First-principles data

## interstitial O in amorphous In-Ga-Zn oxide (In:Ga:Zn = 5:1:3), at a site where it rests at charge 0 as a peroxide ion, with O bonded to In at 2.15 Å, In at 2.15 Å, Ga at 2.33 Å, and O bonded to Ga at 1.91 Å, In at 2.51 Å
DD-PBE0 results
remark: a learned potential made the glass; not checked against measurements, and a related check on crystals missed; a single hole may be bound too weakly; one site in one model
(−/0) charge transition level below the CBM: 0.72 eV
(2−/−) charge transition level below the CBM: 1.33 eV
(−/0) charge transition level above the VBM: 2.25 eV
(2−/−) charge transition level above the VBM: 1.64 eV

## N_O in amorphous In-Ga-Zn-O (In:Ga:Zn = 3:1:2), O site coordinated by one Ga (1.88 Å), one Zn (2.01 Å) and two In (2.10, 2.16 Å) in the pristine host
r2SCAN results
remark: a learned potential made the glass; not checked against measurements, and a related check on crystals missed; a single hole may be bound too weakly; one site in one model; may include the glass's own relaxation
(0/+) charge transition level below the CBM: 0.06 eV
(−/0) charge transition level below the CBM: 0.71 eV
(0/+) charge transition level above the VBM: 1.02 eV
(−/0) charge transition level above the VBM: 0.37 eV

## interstitial H in amorphous In-Ga-O with an In/Ga atomic ratio of 1/5, model 3 (180 atoms/cell)
DD-PBE0 results
remark: a learned potential made the glass; not checked against measurements
position of the (+1/-1) defect level below the bottom of the conduction band (energetically most favourable site for each charge, hydride centres only at -1): -0.41 eV
(+1/-1) charge transition level below the conduction band minimum, between the most stable site of each charge state: -0.23 eV

## F_O in amorphous In-Ga-Zn-O (In:Ga:Zn = 4:2:3), In–O bond distances of 2.07, 2.10 and 2.17 Å at this oxygen site before the defect is introduced
HSE06 (relaxed in HSE06) results
remark: a learned potential made the glass; not checked against measurements; one site in one model; the ion has left its site, so it's more like an interstitial near a neutral vacancy
(−/+) charge transition level below the CBM: -0.80 eV

## substitutional fluorine impurity (F_O) in amorphous InGaZnO₄, O site with d(O–Ga) = 1.82 Å, d(O–Zn) = 2.01 Å, d(O–In) = 2.11 Å in the defect-free cell
DD-PBE0 results
remark: a learned potential made the glass; not checked against measurements; one site in one model; the ion has left its site, so it's more like an interstitial near a neutral vacancy
(−/+) charge transition level below the CBM: 0.05 eV

## an adatom of Sn on free-standing monolayer h-BN
rev-vdW-DF2 results
remark: the conduction band edge is a weakly bound state; such values missed their lab check
(+/2+) charge transition level below the CBM: 6.18 eV
(0/+) charge transition level below the CBM: 3.69 eV
(−/0) charge transition level below the CBM: 0.24 eV

## F_O in amorphous In-Ga-Zn-O (In:Ga:Zn = 3:1:1), O site, first coordination shell in the undefected structure: 2 Ga (1.85, 1.95 Å) + 1 In (2.16 Å)
r2SCAN results
remark: a learned potential made the glass; not checked against measurements; one site in one model; in a larger cell the conduction band may take its electrons
(−/+) charge transition level below the CBM: -1.64 eV

## N_O in amorphous In-Ga-Zn-O (In:Ga:Zn = 1:1:2), first shell of the O site before the defect is introduced: Ga at 1.83 Å, Zn at 1.95, 1.97 and 2.05 Å
HISS results
remark: a learned potential made the glass; not checked against measurements, and a related check on crystals missed; one site in one model
(−/+) charge transition level below the CBM: 1.88 eV
(−/+) charge transition level above the VBM: 1.59 eV

## +2 charged peroxide defect (self-trapped holes) in amorphous indium gallium zinc oxide (In:Ga:Zn = 5:1:6), on atoms within a few Å of an O site at the top of the valence band, originally bonded to Zn at 1.99 Å, Zn at 2.01 Å, In at 2.10 Å, Zn at 2.17 Å
HISS results
remark: a learned potential made the glass; not checked against measurements, and a related check on crystals missed; one site in one model
(0/2+) charge transition level below the CBM: 2.06 eV
(0/2+) charge transition level above the VBM: 1.04 eV

## interstitial O in amorphous Ga-Zn-O with an Ga/Zn atomic ratio of 1/1, at a site where it rests at charge 0 as a peroxide ion, with O bonded to Zn at 1.99 Å, Ga at 2.01 Å, and O bonded to Ga at 1.89 Å
DD-PBE0 results
remark: a learned potential made the glass; not checked against measurements, and a related check on crystals missed; a single hole may be bound too weakly; one site in one model; includes a lasting rearrangement of the glass
(−/0) charge transition level below the CBM: 1.59 eV
(2−/−) charge transition level below the CBM: 2.10 eV
(−/0) charge transition level above the VBM: 2.59 eV
(2−/−) charge transition level above the VBM: 2.09 eV

## N_O in amorphous In-Ga-Zn-O (In:Ga:Zn = 1:2:1), O site, first coordination shell in the undefected structure: 2 Ga (1.85, 1.86 Å) + 1 In (2.22 Å)
HSE06 results
remark: a learned potential made the glass; not checked against measurements, and a related check on crystals missed; the RPA puts such levels lower in energy; one site in one model; includes a lasting rearrangement of the glass
(−/+) charge transition level below the CBM: 0.96 eV

## O₂ molecule at an interstitial site in amorphous InGaZnO with an In:Ga:Zn ratio of 2:3:1, adjacent to a void, where the 0 charge state is a spin-triplet O₂ molecule with one O coordinated to In at 2.53 Å and the other to no cation
HSE06 results
remark: a learned potential made the glass; not checked against measurements, and a related check on crystals missed; one site in one model
(2−/0) charge transition level below the CBM: 0.79 eV
(−/0) charge transition level below the CBM: 0.94 eV
(2−/−) charge transition level below the CBM: 0.63 eV

## substitutional fluorine impurity (F_O) in an amorphous oxide of Ga and Zn in the atomic ratio 1:5, O site, first coordination shell in the undefected structure: 2 Ga (1.80, 1.82 Å) + 1 Zn (1.96 Å)
DD-PBE0 results
remark: a learned potential made the glass; not checked against measurements; one site in one model; the ion has left its site, so it's more like an interstitial near a neutral vacancy; a lower form of another sort isn't counted
(−/+) charge transition level below the CBM: 0.36 eV

## O interstitial in amorphous In-Ga-Zn-O (In:Ga:Zn = 4:1:1), at a site where it rests at charge 0 as a peroxide ion, with O bonded to Zn at 2.08 Å, In at 2.16 Å, and O bonded to In at 2.18 Å, In at 2.31 Å, Zn at 2.36 Å
HSE06 (relaxed in HSE06) results
remark: a learned potential made the glass; not checked against measurements, and a related check on crystals missed; one site in one model
(−/0) charge transition level below the CBM: 0.08 eV
(2−/−) charge transition level below the CBM: 0.95 eV
(2−/0) charge transition level above the VBM: 1.75 eV
(−/0) charge transition level above the VBM: 2.19 eV
(2−/−) charge transition level above the VBM: 1.32 eV

## an interstitial O2 molecule in amorphous In-Ga-Zn oxide (In:Ga:Zn = 1:3:6), at a site beside a void where it rests at charge 0 as a triplet O2 molecule, with O bonded to Zn at 2.32 Å, and O bonded to no metal
HSE06 (relaxed in HSE06) results
remark: a learned potential made the glass; not checked against measurements, and a related check on crystals missed; one site in one model
(−/0) charge transition level below the CBM: 1.19 eV

## H interstitial in amorphous In-Ga-Zn-O (In:Ga:Zn = 1:3:2), averaged across samples
r2SCAN results
remark: a learned potential made the glass; not checked against measurements; the RPA puts such levels lower in energy; some of its traps are shallow in r2SCAN, and may ionise in a larger cell
(+1/-1) charge transition level below the conduction band minimum, between the most stable site of each charge state: -0.58 eV